(010)-oriented PbCl2-type europium(II) chloride surface, film 8.8 angstroms in thickness / r²SCAN / net spin moment: 2.33 μB/atom
(001)-oriented cerium fluorosulfide surface (space group P4/nmm), film 13.8 angstroms in thickness / r²SCAN / net spin moment: 0.33 μB/atom
BaMn2Bi2 (space group P2_1/m) / GGA-PBEsol (remark: not the ground state) / net spin moment: 1.40 μB/atom
(10-10)-oriented Mn2Rh3Sb surface (space group P-3m1), film 3.8 angstroms in thickness / GGA-PBEsol / net spin moment: 1.50 μB/atom